F2 adsorbed on α-cristobalite SiO2(101) with 4.9 single silanols per nm², coverage 0.61 per nm², intact | rev-vdW-DF2//r2SCAN+rVV10 (remark: the same calculation in r2SCAN+rVV10 missed its lab check; at best metastable, as a reacted form is lower in r2SCAN+rVV10) | ΔE<sub>ads</sub> (negative means binding) -0.15 eV